At the DFT-r2SCAN level, the (130) facet of triniobium aluminide (Nb₃Al) in P4₂/n shows a work function Φ of 4.05 eV.

At the r²SCAN+rVV10 level, the SnPo (100) surface in Fm3̄m shows a work function Φ of 4.04 eV.

At the DFT-r2SCAN level, the (101) surface of C11b NbSi2 in I4/mmm shows a work function Φ of 4.85 eV. Experimentally, NbSi2 (P6222) has a work function of 4.18 eV (298 K).

According to DFT-PBEsol, the MoCoN₂ (101̄0) surface in P6₃/mmc (NSP calculation) has a work function Φ of 4.52 eV.